5-coordinated surface site of GaF3 (01-12), ligand transfer F* + SiCl2(CH3)2 → Cl* + SiFCl(CH3)2, which hands Cl to a top Ga atom (originally bonded to 5 F), 2.01 nm² slab cell; RPBE//r2SCAN+rVV10 (remark: not checked against measurements; the ligand ends on another atom); net reaction energy including product desorption, relative to the separated reactants: -0.53 eV; desorption energy of the gaseous reaction product: -0.61 eV
CHNC(CH3)NCH(ads) → CHNC(CH3)NC(ads) + H(ads) on CoAl(110) with mixed Al/Co termination; r2SCAN+rVV10//rev-vdW-DF2 (remark: not checked against measurements; the slab's lower magnetic state isn't used); reaction energy relative to isolated adsorbed species, without coadsorbate interactions: -0.47 eV
otherwise H-terminated 1 ML Ge on Si(001)-(2×1), reaction AsHC(CH3)3* → AsH2* + CH2C(CH3)2(g) (β-hydride elimination; the group's β H atom goes to the As atom that bore the alkyl) at the two atoms of one dimer (Ge-AsHC(CH3)3 and Ge-H), in-plane supercell area 2.36 nm²; HSE06-D3(BJ)//r2SCAN+rVV10 (remark: not checked against measurements); reaction energy to the separated products: 1.24 eV; ΔE_r to the adsorbed product state, prior to desorption: 1.00 eV; energy cost of desorbing the gaseous product from the surface: 0.24 eV
the reaction CH3CH2CH3* → CH3CH2CH2* + H* on Si-terminated NbSi2(10-12); rev-vdW-DF2 (remark: not checked against measurements); reaction energy relative to isolated adsorbed species, without coadsorbate interactions: -0.40 eV
a-Si2N2O (NH2: 1.7 nm⁻², OH: 3.4 nm⁻², NH: 3.4 nm⁻²), reaction Ru(tmm)(CO)3 → RuC7H6O3* (in which the surface's Si-N bond parts; Ru(tmm)(CO)3 = tricarbonyl(trimethylenemethane)ruthenium), in-plane cell area 1.18 nm²; HSE06-D3(BJ)//r2SCAN+rVV10 (remark: not checked against measurements; its edge-sharing tetrahedra may be unusually reactive; one patch of a glass that a learned potential made; the slab has a lower form); energy change of reaction from isolated reactants to adsorbed products: -0.70 eV
amorphous Zn2SiO4, reaction Si-O + H2O → Si-OH + H-O of one molecule with one Si-O bond, at one 1.6 Å bond picked for a low transition state, with the attacked Si bonded to 4 O, and the leaving O to 1 Si and 1 Zn at an angle of 109° to the bond; r2SCAN+rVV10 (remark: this method missed its lab check on reaction energies; a learned potential made the glass; other bonds change too; the search is unsure in glasses with a metal); product-state energy with the free molecule plus empty glass as the zero of energy (negative = more stable): -0.81 eV
Si-rich hydrogenated amorphous silicon nitride (a-SiN:H, 13 at.% H, Si52N56H16 supercell), reaction Si-N + NH3 → Si-NH2 + H-N of one molecule with one Si-N bond, lowest value found among bonds of this type; rev-vdW-DF2 on r2SCAN+rVV10 geometries (remark: the same calculation in r2SCAN+rVV10 missed its lab check on reaction energies; the glass is a bond-switching model); product-state energy with the free molecule plus empty glass as the zero of energy (negative = more stable): -0.61 eV
the reaction CHOH* → COH* + H* on Si-terminated TaSi2(10-12); rev-vdW-DF2 (remark: not checked against measurements; the surface itself rearranges); reaction energy relative to isolated adsorbed species, without coadsorbate interactions: -0.02 eV
clean Ge(001)-2×1, reaction As (second layer) + Ge (top layer) → As (top layer) + Ge (second layer) (direct exchange between the top two layers; the two bonded atoms swap places directly, with no adatom or vacancy to help), 2.56 nm² cell; HSE06-D3(BJ)//r2SCAN+rVV10 (remark: not checked against measurements; its electronic state is in doubt); ΔE_rxn: -0.48 eV
the reaction CH3CH2CHC* → CH3CHCHC* + H* on Ir(111); r2SCAN+rVV10//rev-vdW-DF2 (remark: not checked against measurements); reaction energy relative to isolated adsorbed species, without coadsorbate interactions: -0.06 eV
amorphous HfO2 with 6.7 OH per nm², reaction O-H* + Hf(MeCp)2Me(OMe) → O-Hf(MeCp)2Me* + MeOH (Hf(MeCp)2Me(OMe) = methoxo(methyl)bis(methylcyclopentadienyl)hafnium) at a full inhibitor layer of (dimethylamino)trimethylsilane (bound by SiMe3(NMe2) + H* → SiC3H9* + C2H7N; 2.5 per nm²), 1.19 nm² cell; ωB97M-V//r2SCAN+rVV10 (remark: not checked against measurements; a surface atom is drawn up, over an unknown barrier; one patch of a glass that a learned potential made); energy change of reaction from isolated reactants to adsorbed products: 1.16 eV; energy of the separated products relative to the separated reactants: 1.17 eV
elementary step CH3C(C)C(C)CH2* + O* → CH2C(C)C(C)CH2* + OH* on Ru(0001); rev-vdW-DF2 (remark: not checked against measurements); reaction energy relative to isolated adsorbed species, without coadsorbate interactions: 0.71 eV